Calculated properties

r²SCAN+SOC gives CaSn<sub>2</sub>S<sub>3</sub>(110) surface in I4/mmm, No. 139 (8.6 Å film) an electron affinity of 3.18 eV.

GGA-PBEsol predicts that the (010) surface of Ga2AlAs3 in Cc (10.4 Å film) has an electron affinity of 3.89 eV.